Relaxed structures from a DFT study of an extra S atom in amorphous W2N

They can include metastable forms, forms that only their symmetry keeps from distorting, and reference structures, such as a clean host or a free molecule. Many lattices were held, and may come from another functional. Learned potentials proposed many of the starting structures, and made any amorphous part.

A cell of the glass with one added S atom (36 N, 1 S and 72 W atoms), relaxed in r2SCAN:
109
Lattice="11.146 -0.1408 -0.1651 -0.1446 11.2553 0.0448 -0.1724 0.0462 11.4868" pbc="T T T"
W 0.83 1.083 0.018
W 3.717 1.118 0.124
N 0.979 5.703 0.191
W 6.981 8.237 0.229
W 6.765 1.208 0.383
W 1.134 7.572 0.502
W 10.191 8.997 0.627
W 3.788 3.985 0.686
W 4.192 7.585 0.856
W 6.383 5.767 0.985
N 3.263 5.814 1.29
W 8.453 3.774 1.398
W 5.425 10.287 1.35
W 9.512 0.709 1.492
N 3.41 10.959 1.609
W 8.798 6.73 1.718
N 0.91 9.284 1.743
W 11.073 2.84 1.865
N 0.498 0.992 1.951
W 5.896 3.215 1.99
N 7.122 9.62 2.021
W 1.581 5.153 2.194
W 2.808 9.304 2.49
W 4.668 1.079 2.691
N 4.137 7.704 2.932
W 4.42 5.716 2.953
W 6.277 7.944 2.995
W 8.883 9.484 2.966
W 7.331 0.51 3.148
W 10.069 5.018 3.207
W 0.222 7.762 3.193
W 0.3 10.615 3.205
N 1.436 3.26 3.35
W 7.125 5.196 3.55
W 8.757 2.64 3.735
N 5.32 4.063 3.874
N 0.84 5.895 3.926
W 3.184 3.492 4.078
W 8.757 7.155 4.312
N 3.183 9.961 4.374
N 4.095 1.684 4.507
N 0.762 0.93 4.558
W 9.961 0.245 4.839
W 6.17 2.403 4.786
N 5.823 8.908 4.753
W 5.015 10.665 4.784
W 2.596 6.133 4.928
N 10.04 3.917 5.008
W 1.747 8.744 5.13
W 0.396 2.818 5.161
W 7.638 9.813 5.223
W 2.166 -0.006 5.548
W 10.441 8.929 5.532
W -0.161 6.102 5.743
W 5.201 4.814 5.846
W 6.366 7.202 5.766
W 8.25 4.58 5.861
N 3.086 7.665 6.11
W 8.268 1.586 6.288
N 3.983 11.151 6.544
W 3.999 2.034 6.564
W 2.29 4.309 6.719
W 8.758 7.275 6.885
W 6.099 0.081 7.158
N 0.632 3.189 7.241
N 9.732 5.419 7.153
N 5.394 8.365 7.205
W 6.362 2.94 7.439
N 1.788 0.794 7.533
W 4.215 6.718 7.521
W 1.617 7.221 7.545
N 10.112 8.747 7.628
W 10.455 1.658 7.744
W 0.729 10.169 7.653
W 8.741 10.286 7.679
W 6.796 5.553 8.154
W 8.804 3.668 8.333
N 2.236 9.162 8.313
W 0.237 5.031 8.401
W 4.237 4.149 8.549
N 10.508 11.075 8.533
W 3.301 11.155 8.473
W 6.62 8.3 8.646
N 7.034 10.415 8.723
W 2.025 2.467 8.801
N 8.225 6.913 8.865
W 7.705 1.193 9.172
N 0.328 7.04 9.213
W 4.969 1.78 9.411
W 3.698 8.527 9.44
W 9.896 7.919 9.57
W 2.215 6.119 9.829
N 0.081 2.251 9.876
N 10.022 4.491 9.872
W 5.524 10.497 10.01
W 5.232 6.147 10.167
W 6.643 3.745 10.341
N 3.634 4.843 10.355
W 9.709 10.841 10.356
W 8.489 5.62 10.582
S 1.945 10.857 10.552
W 9.338 2.693 10.803
N 2.498 7.921 10.864
N 2.265 2.646 11.035
N 8.415 0.708 11.116
W 0.671 3.905 11.072
N 4.836 9.107 11.24
N 8.728 7.656 11.282
N 5.096 2.654 11.407

A cell of the glass after its guest was taken out (36 N and 72 W atoms), relaxed in r2SCAN:
108
Lattice="11.146 -0.1408 -0.1651 -0.1446 11.2553 0.0448 -0.1724 0.0462 11.4868" pbc="T T T"
N 0.977 5.73 0.175
W 7.057 8.289 0.193
W 6.737 1.209 0.347
W 1.201 7.581 0.531
W 10.244 9.012 0.615
W 3.775 4.034 0.691
W 4.214 7.633 0.863
W 6.387 5.811 0.992
W 8.409 3.781 1.339
N 3.258 5.864 1.289
W 5.41 10.332 1.287
W 9.525 0.685 1.435
N 3.324 10.962 1.356
W 8.791 6.718 1.696
N 0.935 9.295 1.736
N 0.526 0.964 1.831
W -0.047 2.939 1.962
W 5.869 3.172 1.961
N 7.095 9.609 1.971
W 1.573 5.171 2.188
W 2.848 9.395 2.478
W 4.534 1.029 2.619
W 4.421 5.734 2.946
N 4.136 7.744 2.931
W 8.876 9.476 2.921
W 6.238 8 3.005
W 7.319 0.512 3.141
W 10.06 5.015 3.193
W 0.215 7.759 3.178
W 0.319 10.636 3.168
N 1.406 3.258 3.326
W 7.122 5.154 3.513
W 8.79 2.638 3.631
N 5.329 4.009 3.829
N 0.829 5.884 3.927
W 3.178 3.47 4.01
W 8.755 7.15 4.298
N 3.151 9.942 4.411
N 0.775 0.916 4.473
N 4.025 1.652 4.469
W 6.127 2.273 4.735
W 9.994 0.23 4.837
W 4.987 10.646 4.776
W 2.597 6.161 4.899
N 5.77 8.855 4.895
N 10.044 3.845 4.979
W 1.712 8.743 5.117
W 0.417 2.742 5.186
W 7.61 9.792 5.18
W 10.39 8.939 5.488
W 2.156 0.004 5.591
W 6.4 7.068 5.626
W 8.281 4.528 5.806
W 5.151 4.752 5.777
W -0.119 6.098 5.756
N 3.078 7.732 6.123
W 8.264 1.621 6.227
W 3.897 2.063 6.54
N 3.933 11.148 6.568
W 2.251 4.309 6.671
W 8.857 7.213 6.868
W 6.064 0.245 7.059
N 9.732 5.378 7.143
N 0.717 3.094 7.301
W 6.366 3.053 7.396
W 4.062 6.625 7.438
W 1.533 7.387 7.528
N 5.747 7.641 7.474
N 10.032 8.759 7.601
W 0.695 10.169 7.558
W 8.718 10.332 7.613
W 10.487 1.66 7.739
W 6.724 5.719 8.096
W 8.787 3.705 8.31
W 0.294 5.022 8.368
N 2.257 9.296 8.386
W 3.286 0.059 8.459
W 4.167 4.178 8.522
N 10.539 11.067 8.504
N 6.958 10.542 8.596
W 6.88 8.475 8.807
W 2.064 2.334 8.936
N 8.25 6.935 8.879
W 7.699 1.264 9.116
N 0.322 7.019 9.223
W 5.015 1.849 9.339
W 3.689 8.572 9.433
W 9.927 7.944 9.544
W 2.218 6.168 9.788
N 0.076 2.304 9.869
N 10.025 4.48 9.858
W 5.486 10.532 9.948
N 2.056 0.374 10.107
W 5.227 6.16 10.193
W 6.624 3.801 10.302
W 9.651 10.803 10.295
N 3.635 4.889 10.351
W 8.517 5.632 10.533
W 9.352 2.664 10.769
N 2.506 8.002 10.855
N 8.374 0.698 11.073
N 2.304 2.763 11.119
W 0.67 3.931 11.098
N 4.875 9.115 11.207
W 0.63 1.003 11.322
N 8.807 7.644 11.279
W 3.525 1.192 11.415
N 5.097 2.686 11.358

A cell of the glass after its guest was taken out (36 N and 72 W atoms), relaxed in r2SCAN:
108
Lattice="11.146 -0.1408 -0.1651 -0.1446 11.2553 0.0448 -0.1724 0.0462 11.4868" pbc="T T T"
W 3.706 1.135 -0.05
N 0.992 5.746 0.148
W 7.153 8.351 0.235
W 6.713 1.224 0.373
W 1.297 7.582 0.545
W 10.283 8.987 0.625
W 3.777 4.109 0.689
W 4.284 7.715 0.716
W 6.4 5.767 1.022
N 3.273 5.972 1.276
W 5.384 10.355 1.291
W 8.407 3.754 1.373
W 9.511 0.707 1.459
N 3.335 11.051 1.49
W 8.802 6.697 1.72
N 0.969 9.308 1.732
N 0.501 0.973 1.849
W -0.043 2.957 1.964
W 5.816 3.191 1.975
N 7.102 9.66 1.959
W 1.589 5.215 2.172
W 2.876 9.39 2.45
W 4.57 1.079 2.693
N 4.207 7.843 2.819
W 4.447 5.846 2.92
W 8.892 9.466 2.929
W 6.3 8.014 2.986
W 7.31 0.496 3.156
W 10.062 4.982 3.195
W 0.242 7.766 3.198
W 0.301 10.64 3.167
N 1.429 3.262 3.306
W 7.119 5.159 3.521
W 8.771 2.625 3.674
N 5.304 4.058 3.827
N 0.811 5.868 3.925
W 3.197 3.526 3.978
W 8.747 7.137 4.313
N 3.174 9.972 4.383
N 0.761 0.932 4.45
N 4.024 1.698 4.506
W 6.14 2.33 4.769
W 5.001 10.648 4.818
W 10.016 0.221 4.903
W 2.577 6.124 4.884
N 5.781 8.863 4.879
N 10.023 3.841 5.014
W 1.725 8.777 5.091
W 0.423 2.771 5.152
W 7.619 9.796 5.21
W 10.383 8.923 5.502
W 2.165 0.043 5.552
W 10.98 5.916 5.59
W 6.379 7.086 5.649
W 8.256 4.542 5.833
W 5.141 4.779 5.777
N 3.049 7.724 6.078
W 8.242 1.604 6.265
W 3.895 2.084 6.549
N 3.916 11.159 6.586
W 2.239 4.316 6.704
W 8.828 7.231 6.888
W 6.039 0.217 7.127
N 9.699 5.386 7.167
N 0.707 3.096 7.303
W 6.36 3.037 7.412
W 4.03 6.632 7.405
W 1.465 7.335 7.458
N 5.725 7.656 7.525
W 0.625 10.275 7.518
N 10.059 8.771 7.622
W 8.708 10.316 7.642
W 10.479 1.673 7.752
W 6.706 5.721 8.115
W 8.774 3.699 8.315
N 2.115 9.333 8.312
W 0.245 4.989 8.377
W 3.237 0.11 8.469
W 4.194 4.18 8.52
N 10.51 11.088 8.555
N 6.937 10.556 8.695
W 6.925 8.516 8.827
N 8.25 6.921 8.9
W 2.06 2.354 8.968
W 7.674 1.22 9.16
N 0.306 7.02 9.177
W 3.57 8.585 9.266
W 5.005 1.81 9.352
W 9.919 7.936 9.545
W 2.195 6.128 9.72
N 0.068 2.305 9.896
N 10.013 4.482 9.878
W 5.39 10.367 10.112
N 2.048 0.384 10.156
W 5.219 6.191 10.195
W 6.631 3.744 10.295
N 3.669 4.905 10.335
W 9.622 10.78 10.338
N 5.342 8.228 10.462
W 8.485 5.603 10.563
W 9.333 2.672 10.779
N 2.544 8.004 10.767
N 8.349 0.685 11.111
N 2.325 2.796 11.146
W 0.673 3.935 11.108
W 0.609 1 11.345
N 8.884 7.579 11.323
N 5.076 2.679 11.364

A cell of the glass with one added S atom (36 N, 1 S and 72 W atoms), relaxed in r2SCAN:
109
Lattice="11.146 -0.1408 -0.1651 -0.1446 11.2553 0.0448 -0.1724 0.0462 11.4868" pbc="T T T"
W 3.766 1.159 -0.022
N 10.174 7.013 -0.043
N 1.174 5.621 0.171
W 6.744 1.227 0.377
W 7.175 8.446 0.472
W 1.067 7.494 0.57
W 3.862 4.123 0.71
W 4.323 7.707 0.736
W 10.162 8.963 0.76
W 6.532 5.805 0.975
S 1.194 9.986 0.964
N 3.376 5.953 1.331
W 5.401 10.352 1.344
W 8.497 3.682 1.365
W 9.503 0.712 1.461
W 8.957 6.633 1.634
N 3.467 11.133 1.564
N 0.447 1.014 1.942
W 0.015 2.971 1.997
W 5.911 3.27 1.968
N 7.099 9.705 2.124
W 1.666 5.196 2.209
W 2.941 9.416 2.462
W 4.693 1.156 2.708
N 4.26 7.85 2.818
W 4.517 5.855 2.963
W 6.412 7.912 3.03
W 8.947 9.438 2.967
W 7.372 0.537 3.2
W 10.116 4.915 3.229
W 0.334 7.666 3.216
W 0.33 10.631 3.186
N 1.521 3.237 3.33
W 7.189 5.168 3.532
W 8.833 2.628 3.729
N 5.366 4.122 3.862
W 3.28 3.542 4.029
N 0.844 5.806 3.979
W 8.8 7.102 4.319
N 3.163 10.09 4.383
N 0.761 0.912 4.473
N 4.154 1.734 4.533
N 5.845 9 4.674
W 6.192 2.431 4.793
W 5.018 10.754 4.821
W 2.591 6.144 4.922
W 10.037 0.212 4.985
W 0.466 2.771 5.147
N 10.063 3.856 5.111
W 1.776 8.8 5.06
W 7.652 9.833 5.25
W 10.434 8.854 5.541
W 2.144 0.066 5.624
W 10.951 5.896 5.627
W 6.32 7.218 5.712
W 5.172 4.849 5.84
W 8.276 4.563 5.884
N 3.012 7.738 6.1
W 8.259 1.566 6.295
W 3.937 2.101 6.566
N 3.929 11.197 6.605
W 2.302 4.357 6.756
W 8.67 7.264 6.918
N 5.336 8.399 7.022
W 6.045 0.097 7.212
N 9.667 5.448 7.226
N 0.747 3.155 7.323
W 6.394 2.965 7.428
W 4.109 6.784 7.487
W 1.475 7.289 7.493
W 0.653 10.238 7.532
N 10.037 8.702 7.615
W 8.671 10.262 7.638
W 10.531 1.677 7.742
W 6.726 5.596 8.155
W 8.778 3.667 8.38
W 0.198 4.987 8.403
N 2.102 9.324 8.402
W 3.256 0.113 8.491
W 4.253 4.207 8.537
W 6.432 8.349 8.511
N 10.52 11.087 8.491
N 6.934 10.387 8.783
W 2.127 2.365 8.983
N 8.092 6.991 8.97
W 7.7 1.131 9.176
N 0.331 7.054 9.201
W 5.036 1.832 9.361
W 3.53 8.591 9.394
W 9.78 8.026 9.521
W 2.192 6.081 9.694
N 0.133 2.277 9.862
N 10.072 4.423 9.925
N 2.091 0.473 10.119
W 5.336 10.389 10.13
W 5.244 6.224 10.161
W 9.616 10.781 10.249
W 6.684 3.728 10.332
N 3.71 4.932 10.361
W 8.563 5.587 10.51
N 5.505 8.275 10.518
W 9.44 2.518 10.738
N 8.527 9.118 10.808
N 2.52 7.852 10.886
N 8.367 0.643 11.148
W 0.707 3.884 11.117
N 2.372 2.786 11.193
W 0.666 1.01 11.43
N 5.113 2.684 11.379

A cell of the glass with one added S atom (36 N, 1 S and 72 W atoms), relaxed in r2SCAN:
109
Lattice="11.146 -0.1408 -0.1651 -0.1446 11.2553 0.0448 -0.1724 0.0462 11.4868" pbc="T T T"
N 10.098 7.051 -0.037
N 1.184 5.585 0.2
W 6.729 1.139 0.345
W 7.159 8.48 0.424
W 0.992 7.468 0.484
W 3.88 4.004 0.679
W 4.316 7.656 0.696
W 10.192 8.999 0.756
W 6.486 5.765 0.946
W 8.536 3.695 1.261
N 3.396 5.859 1.283
W 5.331 10.291 1.335
W 9.522 0.623 1.48
N 3.318 11.016 1.51
W 8.913 6.685 1.684
N 0.979 9.22 1.724
N 0.509 0.88 1.868
W 0.045 2.866 1.96
W 5.971 3.196 1.951
N 7.06 9.677 2.09
W 1.698 5.141 2.191
W 2.864 9.34 2.458
W 4.623 1.102 2.632
N 4.211 7.79 2.8
W 4.502 5.804 2.933
W 6.37 7.888 2.978
W 8.898 9.44 2.983
W 7.321 0.489 3.15
W 10.11 4.911 3.153
W 0.268 7.697 3.203
W 0.304 10.559 3.198
N 1.501 3.198 3.312
W 7.175 5.126 3.481
W 8.808 2.609 3.617
N 5.348 4.062 3.82
N 0.832 5.808 3.921
W 3.265 3.478 4.012
W 8.756 7.076 4.305
N 3.175 9.986 4.36
N 0.767 0.879 4.455
N 4.122 1.669 4.478
N 5.825 8.955 4.639
W 6.168 2.374 4.746
W 4.996 10.717 4.78
W 10.033 0.17 4.94
W 2.588 6.112 4.88
N 10.04 3.827 5.022
W 0.431 2.727 5.116
W 1.742 8.757 5.081
W 7.606 9.79 5.217
W 10.398 8.819 5.521
W 2.145 0 5.59
W 10.94 5.849 5.569
W 6.293 7.17 5.663
W 8.274 4.536 5.824
W 5.147 4.797 5.799
N 2.973 7.666 6.092
W 8.244 1.533 6.233
W 3.93 2.045 6.527
N 3.902 11.16 6.577
W 2.274 4.26 6.662
W 8.688 7.173 6.88
N 5.278 8.335 6.952
W 6.028 0.068 7.167
N 9.703 5.353 7.212
N 0.723 3.061 7.276
W 6.385 2.928 7.388
W 4.096 6.717 7.457
W 1.493 7.2 7.534
W 0.641 10.186 7.509
N 10.022 8.652 7.588
W 8.666 10.242 7.604
W 10.488 1.642 7.728
W 6.677 5.565 8.069
W 8.738 3.634 8.321
W 0.354 4.995 8.339
N 2.096 9.267 8.365
W 3.223 0.06 8.474
W 4.225 4.148 8.508
W 6.356 8.313 8.46
N 10.513 11.053 8.453
N 6.92 10.339 8.727
W 2.121 2.302 8.935
N 8.006 7.079 8.864
W 7.687 1.081 9.132
N 0.337 7.015 9.244
W 5.027 1.787 9.319
W 3.512 8.548 9.383
W 9.784 8.028 9.519
N 0.189 2.252 9.882
W 2.237 6.157 9.876
S 9.952 4.533 10.11
W 5.188 6.185 10.123
W 5.328 10.383 10.109
N 2.063 0.271 10.175
W 9.614 10.727 10.222
W 6.724 3.659 10.303
N 3.68 4.828 10.314
N 5.461 8.271 10.491
W 8.164 5.944 10.582
W 9.48 2.28 10.692
N 8.513 9.098 10.787
N 2.436 7.999 10.934
N 8.335 0.538 11.137
N 2.468 2.698 11.119
W 0.826 3.79 11.188
N 5.151 2.623 11.341
W 0.64 0.88 11.365
W 3.604 1.072 11.42

A cell of the glass after its guest was taken out (36 N and 72 W atoms), relaxed in r2SCAN:
108
Lattice="11.146 -0.1408 -0.1651 -0.1446 11.2553 0.0448 -0.1724 0.0462 11.4868" pbc="T T T"
N 10.168 7.003 -0.078
W 3.753 1.07 -0.033
N 1.129 5.558 0.136
W 6.717 1.146 0.345
W 7.186 8.462 0.446
W 1.063 7.434 0.485
W 3.874 4.065 0.685
W 4.328 7.676 0.687
W 10.231 8.978 0.714
W 6.57 5.783 0.914
W 8.584 3.743 1.251
N 3.384 5.909 1.287
W 5.348 10.298 1.34
W 9.513 0.65 1.451
N 3.337 11.026 1.535
W 8.981 6.664 1.63
N 1.001 9.218 1.713
N 0.5 0.895 1.863
W 5.948 3.203 1.913
W 0.033 2.875 1.974
N 7.074 9.685 2.093
W 1.693 5.168 2.192
W 2.873 9.344 2.454
W 4.633 1.117 2.655
N 4.249 7.825 2.78
W 4.529 5.829 2.924
W 6.405 7.881 2.991
W 8.927 9.425 2.957
W 7.342 0.494 3.166
W 10.137 4.896 3.191
W 0.3 7.685 3.202
W 0.309 10.567 3.174
N 1.516 3.206 3.305
W 7.194 5.121 3.455
W 8.829 2.595 3.639
N 5.365 4.087 3.805
W 3.283 3.513 3.996
N 0.838 5.796 3.956
W 8.78 7.066 4.284
N 0.765 0.886 4.441
N 3.185 9.995 4.372
N 4.132 1.694 4.503
N 5.838 8.968 4.65
W 6.176 2.389 4.733
W 4.996 10.719 4.802
W 10.041 0.177 4.936
W 2.585 6.082 4.917
W 0.451 2.748 5.105
N 10.042 3.826 5.061
W 1.754 8.756 5.088
W 7.633 9.802 5.219
W 10.394 8.825 5.518
W 2.126 0.004 5.587
W 10.926 5.852 5.618
W 6.283 7.184 5.668
W 8.247 4.544 5.807
W 5.149 4.804 5.795
N 2.985 7.666 6.105
W 8.243 1.533 6.232
W 3.918 2.081 6.546
N 3.877 11.188 6.59
W 2.278 4.315 6.767
W 8.652 7.233 6.885
N 5.296 8.352 6.989
W 6 0.037 7.205
N 9.616 5.415 7.208
N 0.703 3.129 7.292
W 6.381 2.915 7.391
W 4.091 6.712 7.474
W 1.419 7.223 7.478
W 0.624 10.2 7.516
N 10.021 8.668 7.601
W 8.646 10.234 7.616
W 10.49 1.667 7.746
W 6.702 5.557 8.086
W 8.727 3.649 8.271
W 0.07 4.824 8.42
N 2.07 9.255 8.373
W 3.216 0.059 8.497
W 4.256 4.164 8.536
W 6.408 8.313 8.465
N 10.496 11.066 8.466
N 6.908 10.325 8.768
N 8.042 6.983 8.907
W 2.134 2.323 8.985
W 7.673 1.085 9.118
N 0.271 6.939 9.145
W 5.018 1.772 9.341
W 3.502 8.528 9.368
W 9.755 7.966 9.509
W 2.11 5.951 9.659
N 0.154 2.269 9.876
W 5.257 6.176 10.139
W 5.305 10.34 10.131
N 2.057 0.292 10.193
W 9.598 10.751 10.226
W 6.717 3.635 10.281
N 3.71 4.923 10.351
N 5.506 8.232 10.488
W 9.427 2.447 10.642
W 8.319 5.632 10.561
N 2.478 7.828 10.846
N 8.524 9.093 10.79
N 8.352 0.619 11.12
N 2.418 2.747 11.156
W 0.737 3.792 11.173
W 0.611 0.906 11.354
N 5.125 2.632 11.355

A cell of the glass with one added S atom (36 N, 1 S and 72 W atoms), relaxed in r2SCAN:
109
Lattice="11.2979 0.0015 0.185 0.0006 11.2636 0.0506 0.1836 0.0491 11.0177" pbc="T T T"
S 0.715 0.022 0.106
W 3.242 0.685 0.227
N 3.742 10.053 0.171
W 10.611 4.328 0.554
N 7.179 7.92 0.622
W 6.841 9.929 0.624
N 7.311 0.662 0.728
N 7.165 3.201 0.804
N 1.919 8.344 0.758
N 1.254 5.187 1.022
W 3.435 5.455 0.951
W 8.603 6.534 1.088
W 0.346 7.052 1.119
N 9.092 9.933 1.095
W 10.562 1.733 1.193
W 1.671 3.174 1.436
W 5.638 1.603 1.541
W 5.894 4.628 1.533
W 5.617 7.449 1.773
W 1.511 9.911 2.059
W 4.583 9.975 2.069
W 8.515 0.058 2.228
W 8.364 4.028 2.312
N 0.868 1.613 2.547
W 10.028 8.783 2.518
W 2.904 7.801 2.59
W 2.974 0.923 2.757
N 9.239 2.037 2.753
W 3.83 3.375 2.909
N 8.548 7.569 2.995
W 1.683 5.356 3.178
N 6.72 1.549 3.279
W 10.181 5.99 3.264
W 10.697 3.456 3.413
N 11.211 10.129 3.399
W 7.217 6.183 3.645
W 4.522 5.806 3.665
W 7.58 9.291 3.8
W 10.633 0.838 3.871
W 5.54 0.13 3.981
W 6.051 3.385 4.297
W 0.749 8.011 4.272
N 8.799 11.079 4.33
W 8.259 1.96 4.533
W 1.526 2.59 4.452
W 5.086 8.338 4.535
W 2.831 9.932 4.56
N 2.221 0.671 4.714
W 8.502 4.503 5.169
W 9.418 7.425 5.19
N 6.356 9.984 5.264
W 0.243 5.128 5.375
W 2.847 6.944 5.413
W 10.164 9.914 5.38
W 3.262 4.287 5.465
N 0.958 9.72 5.506
W 3.858 1.558 5.56
N 7.631 6.539 5.922
W 10.471 2.556 6.148
W 5.699 5.882 6.113
W 0.809 0.499 6.25
N 6.736 4.034 6.259
N 8.528 1.506 6.403
W 4.675 10.39 6.441
W 7.175 8.487 6.512
N 9.496 4.251 7.007
N 8.773 9.861 6.955
N 5.101 1.112 7.222
W 5.173 3.286 7.238
W 2.013 9.172 7.156
W 1.575 3.299 7.399
N 2.769 7.285 7.442
W 9.171 6.209 7.498
W 0.797 6.534 7.519
W 9.521 0.308 7.665
W 8.058 2.964 7.738
W 4.725 7.808 7.652
N 5.919 9.535 7.818
W 3.428 5.369 7.935
W 10.223 8.626 7.955
N 1.275 1.285 8.082
W 3.242 0.783 8.205
W 10.575 3.955 8.737
N 7.545 5.759 8.668
W 7.701 9.907 8.799
N 8.094 1.283 8.944
W 0.437 10.72 8.86
N 6.557 3.472 8.987
N 2.395 9.994 8.957
W 5.948 1.454 9.07
W 4.527 10.042 9.234
W 5.645 5.452 9.266
N 9.774 10.322 9.342
N 5.63 7.432 9.52
W 7.77 7.567 9.666
W 1.324 8.179 9.736
W 3.686 3.245 9.774
W 1.278 2.209 9.928
W 1.619 5.114 9.902
W 10.441 6.455 9.903
N 6.262 10.802 9.958
N 3.056 6.52 10.075
N 10.539 2.6 10.283
W 8.091 4.646 10.345
W 8.582 2.111 10.694
W 10.174 8.92 10.726
N 4.971 1.908 10.762
N 4.935 4.5 10.839
W 4.056 8.047 10.866

A cell of the glass after its guest was taken out (36 N and 72 W atoms), relaxed in r2SCAN:
108
Lattice="11.2979 0.0015 0.185 0.0006 11.2636 0.0506 0.1836 0.0491 11.0177" pbc="T T T"
W 3.262 0.759 0.177
N 3.553 10.079 0.208
W 10.577 4.223 0.554
N 7.161 7.943 0.647
W 6.804 9.955 0.618
N 7.31 0.668 0.718
N 7.17 3.211 0.808
N 1.903 8.244 0.762
N 1.243 5.127 1.048
W 3.425 5.439 0.971
W 10.632 1.575 1.056
W 8.595 6.54 1.111
W 0.303 6.97 1.123
N 9.091 9.963 1.138
W 1.636 3.1 1.404
W 5.886 4.639 1.524
W 5.642 1.614 1.561
W 5.591 7.46 1.782
W 1.546 9.908 1.879
W 4.548 9.981 2.055
W 8.493 0.086 2.248
W 8.346 4.052 2.306
N 0.906 1.487 2.489
W 10.054 8.768 2.539
W 2.884 7.792 2.595
W 2.952 0.879 2.732
N 9.318 2.039 2.7
W 3.824 3.351 2.881
N 8.537 7.581 3.017
W 1.677 5.326 3.194
N 6.765 1.522 3.288
W 10.176 5.984 3.28
N 11.281 10.127 3.319
W 10.655 3.465 3.446
W 4.517 5.801 3.661
W 7.214 6.188 3.655
W 10.657 0.787 3.799
W 7.613 9.296 3.827
W 5.524 0.135 3.971
W 0.754 7.984 4.209
W 6.084 3.381 4.25
W 1.503 2.56 4.417
N 8.823 11.066 4.353
W 8.32 1.957 4.522
W 5.079 8.353 4.525
W 2.819 9.927 4.582
N 2.198 0.651 4.715
W 8.5 4.514 5.168
W 9.435 7.433 5.221
N 6.34 10.001 5.262
W 3.281 4.262 5.438
W 0.256 5.12 5.428
W 2.842 6.921 5.408
W 10.164 9.91 5.419
N 0.942 9.68 5.52
W 3.843 1.554 5.552
N 7.639 6.553 5.957
W 10.509 2.536 6.136
W 5.695 5.886 6.115
N 6.749 4.016 6.234
W 0.797 0.465 6.281
N 8.57 1.518 6.401
W 7.161 8.514 6.502
W 4.663 10.397 6.452
N 9.592 4.273 6.932
N 8.785 9.881 6.969
N 5.101 1.129 7.21
W 5.175 3.304 7.229
W 1.986 9.147 7.188
W 1.596 3.307 7.397
N 2.758 7.274 7.432
W 9.16 6.186 7.533
W 0.782 6.573 7.568
W 9.546 0.322 7.699
W 8.106 2.987 7.739
W 4.709 7.821 7.657
N 5.912 9.538 7.83
W 3.419 5.371 7.933
W 10.199 8.637 7.989
N 1.281 1.308 8.066
W 3.243 0.806 8.214
W 10.587 3.952 8.725
N 7.535 5.806 8.674
W 7.697 9.91 8.798
N 8.093 1.305 8.939
N 2.364 10.042 8.928
W 5.962 1.492 9.048
N 6.593 3.51 8.968
W 0.457 10.858 9.05
W 5.647 5.475 9.263
W 4.507 10.054 9.257
N 9.801 10.371 9.384
N 5.62 7.452 9.525
W 7.765 7.58 9.705
W 3.707 3.292 9.761
W 1.267 8.351 9.826
W 1.255 2.172 9.924
W 1.622 5.09 9.926
W 10.454 6.456 9.932
N 6.24 10.818 9.955
N 3.064 6.488 10.076
N 10.533 2.559 10.23
W 8.11 4.655 10.336
N 5.019 1.914 10.746
W 8.593 2.112 10.699
N 4.944 4.502 10.83
W 4.022 8.047 10.842
W 10.153 8.95 10.77

A cell of the glass after its guest was taken out (36 N and 72 W atoms), relaxed in r2SCAN:
108
Lattice="11.2979 0.0015 0.185 0.0006 11.2636 0.0506 0.1836 0.0491 11.0177" pbc="T T T"
W 3.109 0.808 0.159
N 3.489 10.082 0.187
W 10.642 4.31 0.624
N 7.115 7.907 0.646
W 6.776 9.915 0.615
N 7.33 0.617 0.719
N 1.955 8.066 0.718
N 7.184 3.17 0.789
W 3.459 5.413 0.948
W 11.175 1.214 0.986
N 1.294 5.168 1.084
W 0.26 7.003 1.137
W 8.577 6.524 1.15
N 8.939 9.916 1.193
W 1.675 3.109 1.354
W 5.653 1.551 1.514
W 1.733 9.925 1.452
W 5.924 4.587 1.56
W 5.562 7.461 1.798
W 4.461 9.984 2.095
N 11.286 10.632 2.085
N 9.459 1.875 2.294
W 8.399 4.015 2.311
W 8.239 11.222 2.474
W 10.142 8.96 2.636
N 0.885 1.692 2.652
W 2.872 7.765 2.658
W 2.949 0.95 2.773
W 3.844 3.345 2.914
N 8.626 7.596 3.084
W 1.66 5.31 3.219
N 6.781 1.476 3.275
W 10.174 5.967 3.258
W 10.646 3.297 3.411
W 10.62 0.444 3.563
W 4.522 5.788 3.658
W 7.201 6.224 3.655
W 7.601 9.21 3.946
W 5.543 0.08 3.971
W 6.18 3.303 4.237
W 0.711 7.942 4.252
W 8.45 1.938 4.404
W 1.51 2.636 4.468
W 2.784 9.919 4.534
N 8.759 11.083 4.522
W 5.076 8.334 4.571
N 2.228 0.691 4.726
W 8.48 4.553 5.157
W 9.436 7.409 5.226
N 6.289 9.946 5.311
N 0.872 9.698 5.388
W 3.892 1.604 5.53
W 3.328 4.283 5.459
W 0.154 5.158 5.492
W 2.84 6.891 5.457
W 10.089 9.948 5.518
W 10.557 2.591 6.106
W 5.727 5.876 6.141
N 7.657 6.579 6.07
W 0.795 0.443 6.212
N 6.81 3.933 6.242
N 8.636 1.65 6.34
W 4.614 10.412 6.457
W 7.226 8.533 6.64
N 9.685 4.288 6.9
W 1.913 9.149 7.114
N 8.742 9.973 7.055
N 5.104 1.173 7.21
W 5.217 3.342 7.263
W 1.691 3.315 7.41
N 2.731 7.296 7.47
W 9.116 6.161 7.594
W 0.768 6.575 7.612
W 4.696 7.857 7.639
W 9.508 0.485 7.757
N 5.881 9.582 7.849
W 8.218 2.927 7.877
N 1.282 1.276 7.973
W 3.403 5.408 7.976
W 10.11 8.608 8.029
W 3.24 0.816 8.172
N 7.486 5.818 8.738
W 10.527 3.962 8.831
W 7.672 10.02 8.861
N 2.331 10.06 8.859
N 6.591 3.525 9.002
N 8.015 1.267 9.067
W 5.938 1.504 9.08
W 0.427 10.894 9.091
W 5.608 5.485 9.332
W 4.464 10.072 9.262
N 9.788 10.373 9.371
N 5.624 7.477 9.511
W 1.183 2.238 9.747
W 7.767 7.614 9.69
W 3.66 3.244 9.78
W 1.249 8.428 9.826
W 1.599 5.124 9.943
N 3.174 6.383 10.035
W 10.429 6.493 9.995
N 6.163 10.827 10.004
W 8.099 4.633 10.333
N 10.552 2.579 10.595
N 4.967 1.887 10.766
W 8.663 2.054 10.777
W 4.036 8.013 10.811
W 10.077 8.986 10.806
N 4.943 4.438 10.875
